interstitial carbon close to the interface of SiO2 with the (11-20) face of 4H-SiC, 6.3 Å into the 4H-SiC from interface 2, bonded to 1 C + 2 Si at charge +2, bonded to 1 C + 3 Si at charge -2 by HSE06 (remark: one site in one model; this method missed its lab check; includes rebonding) -> E_opt(0 → -1) above E_V of 4H-SiC 3.11 eV, reorganisation energy released in charge state -1 after vertical charge transition from 0 0.76 eV, E_opt(-1 → 0) above E_V of 4H-SiC 1.34 eV, reorganisation energy released in charge state 0 after vertical charge transition from -1 1.01 eV, mass-weighted atomic displacement on charge capture or emission, ΔQ (0/-1) 11.7 amu^½ Å
amorphous InZnO_x (In/Zn = 5/1), Zn atom (with a share of the trapped electrons; neighbours O at 1.94, 1.96 and 2.06 Å; nearest metal In at 2.65 Å; 4.12 Å from the defect) at interstitial H (charge -1; as a hydroxyl; nearest metals In at 2.5 Å, In at 2.6 Å, In at 2.6 Å, In at 2.8 Å and In at 2.9 Å) by r2SCAN ΔSCF (remark: not checked against measurements; a learned potential made the glass; it may ionize in a larger cell; metals trap two of the electrons, and in HSE06 such forms are almost never as stable as charge +1; without the cell's charged background, about 0.2 eV higher per unit of positive charge) -> Zn 2p core-level shift (CLS) from the mean Zn binding energy in the pristine film -0.14 eV
reaction ScI* → Sc* + I* on Sc/Si-terminated ScSi(010) (axes c < a < b) by harmonic transition-state theory on rev-vdW-DF2 (remark: this method missed its lab check on barriers) -> log10 k_f(200 °C) in s⁻¹ 6.0, log10 k_f(300 °C) in s⁻¹ 7.1, log10 k_f(400 °C) in s⁻¹ 7.8, common logarithm of the rate constant of the back reaction in s⁻¹ per site, at 300 °C and unit coverages 10.1
amorphous mixed oxide of indium, gallium and zinc in the atomic proportions 3:2:1, O atom (bonded to 3 In and 1 Zn; 2.66 Å from the defect) at an O vacancy holding one H (charge +1; as H on metal; the missing O was bonded to 1 Ga and 3 Zn; nearest metals Ga at 1.8 Å, Zn at 2.1 Å, Zn at 2.4 Å, Zn at 2.5 Å and In at 3.2 Å) by r2SCAN (remark: not checked against measurements; a learned potential made the glass; without the cell's charged background, about 0.2 eV higher per unit of positive charge; with the core hole its sign may differ) -> initial-state O 1s core-level binding energy shift relative to the O average in the defect-free film -0.06 eV, O 1s binding energy shift without final-state effects, relative to the same atom in the absence of the defect 0.16 eV